First-principles data

- Sn4Se3S5 (Cm): LDA hole mass (harmonic mean over directions) 0.677 m_e
- rhombohedral H1 Li1 (R-3m), Mn_Li, -2.4% (111) epitaxial strain, dopant fraction 1/16: PBEsol calculated widest gap near the Fermi level 1.554 eV, calculated gap between filled and empty levels 0.583 eV
- TiW (Cmmm), (010) surface, 6.8 Å film: r²SCAN+rVV10 density of states within about 0.2 eV of the Fermi level 1.487 states/eV per atom
- cubic Ge7 Si1 (P-43m), neutral H_i, Ge-rich environment, 64 atoms per supercell: MACE-MPA-0 (machine-learned potential) formation energy 1.04 eV
- rhombohedral Al2 Ga1 In1 O6 (R3): r2SCAN (remark: doubtful: it includes the strain energy of another functional's geometry) formation energy -2.62 eV/atom
- C, Si_C in a sheet, with 5.56% silicon: RPBE (remark: doubtful) ionization energy 4.01 eV
- monoclinic K1 Sb1(010) surface (P21/c), film thickness 10.6 Å: PBE+D3 (remark: doubtful: the gap is so narrow that the bands may be crossed or inverted) calculated band gap 0.06 eV; vs experimental value: bulk K1 Sb1 (P21/c): band gap = 0.9 eV
- monoclinic Cl1 P7 Th3 Y1 (Pm), middle pair: r2SCAN density of states within about 0.4 eV of the Fermi level 0.125 states/eV per atom, interaction energy of the pair (negative for attraction) 0.363 eV